Computed values

compound  system  theory  remark  result
Ru(0001) with a quarter monolayer of atomic oxygen adsorbed at hcp hollows in a (2×2) arrangement  surface Ru atom (bonded to 9 Ru, and to C of the adsorbate; 1.2 Å below the adsorbate-free surface's top heavy atom) beside the adsorbed product of the step InMe3 → InMe2* + Me*, at a coverage of 0.99/nm²  RPBE ΔSCF on r2SCAN+rVV10 geometries  its lab check passed, but had no case like this; the product may have lower forms  E$_{B}$(Ru 3d5/2) (E$_{F}$ = 0, calibrated to one experimental line) 279.66 eV; binding energy offset of the ruthenium 3d5/2 photoemission peak from the substrate's own peak -0.34 eV
bare Pd(111)  Ru atom (bonded to 4 O) of intact adsorbed RuO4, coverage 0.95 per nm²  r2SCAN ΔSCF on r2SCAN+rVV10 geometries  its lab check passed, but had no case like this; its calibration, in a metal, may not carry over; less sure for a transition metal in a compound  E$_{B}$(Ru 3d5/2) (E$_{F}$ = 0, calibrated to one experimental line) 283.00 eV
adsorbate-free Cu (111) facet  Ru atom (bonded to 8 C, and to Cu of the surface) of intact adsorbed RuCpEt(CO)2, at a coverage of 1.14/nm²  RPBE ΔSCF on r2SCAN+rVV10 geometries  its lab check passed, but had no case like this; its calibration, in a metal, may not carry over; less sure for a transition metal in a compound  E$_{B}$(Ru 3d5/2) (E$_{F}$ = 0, calibrated to one experimental line) 280.68 eV
NH$_{2}$/NH-terminated a-Si$_{3}$N$_{4}$ (4.3 NH$_{2}$ nm⁻², 4.3 NH nm⁻²)  Ru atom (in a molecule with no bond to the surface; bonded to 10 C) of intact adsorbed Ru(EtCp)2, at a coverage of 0.86/nm²  PBEsol ΔSCF on r2SCAN+rVV10 geometries  its lab check passed, but had no case like this; one small patch, and a learned potential made the glass; the surface is metastable, as it has a lower form; its calibration, in a metal, may not carry over; less sure for a transition metal in a compound  Ru 3d5/2 core ionization energy (relative to the vacuum level of the surface with no adsorbate, calibrated using one experimental peak) 284.51 eV
bare Al(111)  Ru atom (in O3Ru; bonded to 3 O, and to Al of the surface) of reacted RuO4 (split into O3Ru (on Al) and O (on Al)), coverage 0.91 per nm²  r2SCAN ΔSCF on r2SCAN+rVV10 geometries  its lab check passed, but had no case like this; its calibration, in a metal, may not carry over; other products may be lower; less sure for a transition metal in a compound  E$_{B}$(Ru 3d5/2) (E$_{F}$ = 0, calibrated to one experimental line) 280.53 eV
OH-terminated amorphous Al$_{2}$O$_{3}$ (7.2 OH nm⁻²)  Ru atom (in a molecule with no bond to the surface; bonded to 7 C) of intact adsorbed tricarbonyl(1,3-cyclohexadiene)ruthenium, at a coverage of 0.90/nm²  r2SCAN ΔSCF on r2SCAN+rVV10 geometries  its lab check passed, but had no case like this; one small patch, and a learned potential made the glass; the surface is metastable, as it has a lower form; its calibration, in a metal, may not carry over; less sure for a transition metal in a compound  Ru 3d5/2 core ionization energy (relative to the vacuum level of the surface with no adsorbate, calibrated using one experimental peak) 287.25 eV